At the HSE level, Y on Ti's site next to Y on Ti's site in anatase TiO2 in I41/amd (charge -1, spin 1/2, about C1 symmetry, nucleus: Ti with 6 O at 1.80 to 2.25 Å, 2.25 Å from the atom with the most spin) shows a ⁴⁷Ti Fermi contact term a_iso of 1.87 MHz, an axial component of the ⁴⁷Ti hyperfine tensor, (A∥ − a_iso)/2 of -0.08 MHz, a quadrupole coupling constant eQV_zz/h for titanium-47 of -35.9 MHz, an asymmetry of the EFG tensor of 0.88, a ∫(ρ↑ − ρ↓) dV over the atom's Voronoi cell of -0.011 electrons and a site-projected net spin of s character (PAW sphere) of -0.001 electrons.